(100)-oriented RbNa2SbO4 surface (I-42m, No. 121), 11.9 Å slab
functional: HSE
E_vac − E_CBM: 3.16 eV

Ir2Co3 (I4/mmm)
functional: HSE
net spin moment: 1.29 Bohr magnetons per atom